Calculated properties

formula	case	functional	remark	NH binding energy E_b (free-radical reference, E_F at the a-In₂O₃ VBM, positive = bound) [eV]
vacant O site with NH introduced, near the interface of amorphous HfO₂ on amorphous In₂O₃	2.4 Å deep in a-In₂O₃, measured from interface 1	r2SCAN	one site in one model; a lower structure may be missing; the passivant doesn't stay bonded at the defect; the defect moves or rebonds away from this site; includes a wider rearrangement of the stack; not checked against measurements	4.05